According to harmonic transition-state theory on r2SCAN+rVV10//rev-vdW-DF2, the reaction NH3* + F* → NH2* + HF* on Ru(0001) precovered with 13.8 O per nm² (A = 1.02 nm²) (remark: the same calculation in rev-vdW-DF2 missed its lab check on clean surfaces' barriers; the layer rearranges into a higher form than its reference, and a lower one may exist) has a log10 of the forward rate constant in s⁻¹ (200 °C, per site at unit coverages) of 7.1, a log10 of the forward rate constant in s⁻¹ (300 °C, per site at unit coverages) of 8.0, a log10 of the forward rate constant in s⁻¹ (400 °C, per site at unit coverages) of 8.7 and a log10 of the backward rate constant in s⁻¹ (300 °C, per site at unit coverages) of 5.8.

According to harmonic transition-state theory on optB88-vdW//rev-vdW-DF2, the reaction H2O2* → 2 OH* on Rh(111) precovered with 3.0 PF3 per nm² (1.01 nm² cell) (remark: the same calculation in rev-vdW-DF2 missed its lab check on clean surfaces' barriers) has a log10 of the forward rate constant in s⁻¹ (200 °C) of 11.4, a log10 of the forward rate constant in s⁻¹ (300 °C) of 11.5, a log10 of the forward rate constant in s⁻¹ (400 °C) of 11.6 and a log10 of the backward rate constant in s⁻¹ (300 °C, per site at unit coverages) of -12.2.

According to harmonic transition-state theory on rev-vdW-DF2, the reaction MoCp(CO)2(NO)* → MoCp(CO)2* + NO* on Mo(110) precovered with 11.4 O per nm² (A = 1.75 nm²) (remark: this method missed its lab check on clean surfaces' barriers; the layer rearranges into a higher form than its reference, and a lower one may exist; the layer has a lower arrangement that the search missed; may be too fast, as any rise to the separated fragments isn't counted) has a log10 of the forward rate constant in s⁻¹ (200 °C) of 3.9, a log10 of the forward rate constant in s⁻¹ (300 °C) of 5.6 and a log10 of the forward rate constant in s⁻¹ (400 °C) of 6.8.